First-principles data

the reaction HI* → H* + I* on Mo(110) precovered with 1.7 PhEt per nm², 1.75 nm² cell, PhEt: ethylbenzene / harmonic transition-state theory on optB88-vdW//rev-vdW-DF2 (remark: the same calculation in rev-vdW-DF2 missed its lab check on clean surfaces' barriers; the search may have missed a lower arrangement of the layer; the saddle is mainly another motion than the bond's breaking) / log10 of the forward rate constant in s⁻¹ (200 °C): 12.2 / log10 of the forward rate constant in s⁻¹ (300 °C): 12.3 / log10 of the forward rate constant in s⁻¹ (400 °C): 12.3 / log10 of the backward rate constant in s⁻¹ (300 °C, per site at unit coverages): -9.0